| Compound | System | Functional | Remark | Initial-state In 1s binding-energy shift (relative to its element's mean in the defect-free film) [eV] | Initial-state In 1s binding-energy shift (relative to the same atom without the defect) [eV] |
|---|---|---|---|---|---|
| amorphous indium gallium zinc oxide with an atomic ratio of In:Ga:Zn = 2:1:2 | In atom (bonded to 5 O; to 6 O without the defect; 2.37 Å from the defect) at an O vacancy holding one H (charge -1; as H on metal; the missing O was bonded to 3 In and 1 Ga; nearest metals Ga at 1.6 Å, In at 2.2 Å, In at 2.4 Å, In at 2.5 Å and Ga at 3.4 Å) | r2SCAN | not checked against measurements; a learned potential made the glass; it may ionize in a larger cell; metals trap two of the electrons, and in HSE06 such forms are almost never as stable as charge +1; includes a lasting rearrangement of the glass; without the cell's charged background, about 0.2 eV higher per unit of positive charge; with the core hole its sign may differ | -0.13 | 0.38 |
| amorphous indium gallium zinc oxide with an atomic ratio of In:Ga:Zn = 5:1:6 | In atom (bonded to 5 O; 3.52 Å from the defect) at interstitial H (charge +1; as a hydroxyl; nearest metals Zn at 2.2 Å, Zn at 2.5 Å, In at 2.6 Å, In at 2.7 Å and Ga at 2.9 Å) | r2SCAN | not checked against measurements; a learned potential made the glass; without the cell's charged background, about 0.2 eV higher per unit of positive charge; with the core hole its sign may differ | 0.32 | 0.10 |